Co_Al (site 3 of 3) in orthorhombic Al₄CO₄ in #36 (1-in-16 replacement) was studied in DFT-LDA, where its net spin magnetisation per cell equals 4 μB and its maximum atom-resolved spin moment equals 2.797 μB.
Ge substituting for C in SrMgC2O6 in R-3 (1 in 8) was studied in GW (G₀W₀@PBEsol), where its calculated max. energy gap near E_F equals 6.874 eV and its calculated energy gap between occupied and unoccupied states equals 6.874 eV.